First-principles data

the sodium thallium chloride Na<sub>3</sub>TlCl<sub>4</sub> [Pmmm, #47] was studied in HSE06, where its calculated smallest direct gap equals 3.85 eV, its calculated fundamental gap including spin–orbit effects equals 3.45 eV and its calculated spin-orbit-corrected direct band-gap energy equals 3.60 eV.
Ti<sub>10</sub>BSb<sub>6</sub> [P-31m, #162] was studied in r2SCAN, where its per-atom electron population of the occupied Sb(5p) states equals 3.7 and its occupied Sb 5p band center relative to the Fermi level equals -4.07 eV.
Within r2SCAN, the Ce-Ag-Al compound CeAgAl<sub>3</sub> [I4mm, #107] is found to have a heat of formation of -0.42 eV/atom.
CaYIn2Te4 [P2/m] was studied in r²SCAN+rVV10, where its average Bader volume of Ca equals 14.9 Å3, its average Bader volume of Y equals 16.7 Å3, its average Bader volume of In equals 25.9 Å3 and its average Bader volume of Te equals 43.4 Å3.